Computed values

| formula | space group | functional | result |
|---|---|---|---|
| Te2Se | R3m | HSE06+D3 | calculated energy band gap 0.69 eV |
| SrBe(CO3)2 | C2 | r2SCAN+rVV10 | volume 10.7 A^3/atom |